* PdAu$_2$Cu$_3$Sn$_2$ [Pm, no. 6]: DFT-PBE average of the 12 shortest interatomic distances from the Au site 2.901 Å
* Mo$_3$Mn$_3$IrAu [Pm, no. 6]: DFT (LDA) average of the 12 shortest interatomic distances from the Au site 2.701 Å